Simulation summary

## amorphous InGaZnO4 (cooled at 270 K/ps), Ga atom (bonded to 4 O; 3.66 Å from the defect) at interstitial H (charge -1; as H on metal; nearest metals Zn at 1.7 Å, In at 2.0 Å, Zn at 2.1 Å, Ga at 2.7 Å and Ga at 3.4 Å)
LAK on r²SCAN geometries results
remark: such values missed their lab check; a learned potential made the glass; usually not the lowest form at this charge
C_Q(⁷¹Ga): -17.2 MHz